Computed values

| compound | system | method | remark | intensity-weighted centroid of the harmonic frequencies [cm⁻¹] |
|---|---|---|---|---|
| (101) surface of α-cristobalite SiO2 with 4.9 Q³ silanols/nm² | band of the rock of CH3 bonded to N (mixed with the antisymmetric N-C stretch of CH3 bonded to N; the 3rd highest in wavenumber of 3 such; 6 modes per cell) at the reacting site after the step La-O-H* + Hf(NMe2)4 → La-O-Hf(NMe2)3* + HNMe2 (earlier: LaCp3 binds at O-H and loses Cp as CpH, then H2O replaces the grafted group's Cp with OH, releasing CpH (twice)), 1.6 nm² cell | rev-vdW-DF2 | such values missed their lab check in r2SCAN+rVV10; other bonds also changed, which the equation doesn't show; the product may have lower forms | 1048 |